MgZnPtO$_4$ (Imma), (101) surface plane; r2SCAN (remark: may be polar); specific surface energy 1.76 J m⁻²
Mn$_2$CrSbO$_6$ (R32), (0001) surface plane; r2SCAN+U; specific surface energy 0.67 J m⁻²
AgNiO$_2$ (Pmmn), (001) surface plane; r2SCAN; specific surface energy 0.50 J m⁻²
B$_2$O$_3$ (Pbcn), (010) surface plane; r2SCAN; specific surface energy 0.63 J m⁻²; vs experiment: B2O3 (phase not stated): mean surface energy 0.096 J/m² (solid)
Zr$_3$W$_2$Si$_3$C (P6$_3$/mcm), (21-30) surface plane; r2SCAN; specific surface energy 2.16 J m⁻²
SrNdAlGeO$_6$ (R3), (01-18) surface plane; r2SCAN; specific surface energy 1.47 J m⁻²
HgCd$_3$S$_4$ (P-43m), (110) surface plane; r2SCAN+rVV10; specific surface energy 0.53 J m⁻²
Pb$_{16}$HgZr$_{15}$O$_{48}$ (P1), (011) surface plane; r2SCAN (remark: perhaps lowered by a distortion); specific surface energy 0.85 J m⁻²
LaLuO$_3$ (Ibca), (111) surface plane; r2SCAN; specific surface energy 0.83 J m⁻²
ThTi$_2$O$_6$ (P-31m), (11-22) surface plane; r2SCAN; specific surface energy 1.09 J m⁻²
BiAsO3 (P212121), (010) surface; r2SCAN; specific surface energy 0.36 J m⁻²
cubic double perovskite Ba$_2$ZnWO$_6$, (100) surface plane; r2SCAN; specific surface energy 1.16 J m⁻²
Co$_2$Rh (C2/m), (001) surface plane; r2SCAN; specific surface energy 2.33 J m⁻²
BeGa$_2$SiN$_4$ (I-4), (102) surface plane; r2SCAN; specific surface energy 2.34 J m⁻²
C54 RuAl$_2$, (311) surface plane; r2SCAN; specific surface energy 2.15 J m⁻²
PbHg$_5$Cd$_{12}$Se$_6$S$_{12}$ (Cm), (010) surface plane; r2SCAN+rVV10; specific surface energy 0.36 J m⁻²
Heusler Co$_2$MnSb, (210) surface plane; r2SCAN; specific surface energy 1.82 J m⁻²
Al$_2$SnTe$_4$ (I422), (100) surface plane; r2SCAN+rVV10; specific surface energy 0.22 J m⁻²
Cs$_2$Rb$_2$PdTe$_2$Cl$_2$ (Cmmm), (110) surface plane, alternative termination; r2SCAN+rVV10 (remark: may be polar); specific surface energy 0.45 J m⁻²
Sc$_2$PN (P6$_3$/mmc), (10-10) surface plane; r2SCAN; specific surface energy 1.09 J m⁻²
InGaI$_4$ (Pnna), (100) surface plane; r2SCAN+rVV10; specific surface energy 0.16 J m⁻²
AlTiTaO$_6$ (P4$_2$nm), (100) surface plane; r2SCAN; specific surface energy 1.22 J m⁻²
Cs$_2$GaAlSe$_3$S (C2/c), (110) surface plane; r2SCAN; specific surface energy 0.31 J m⁻²
CsPd$_2$Sb$_2$ (I4/mmm), (001) surface plane; r2SCAN+rVV10; specific surface energy 0.39 J m⁻²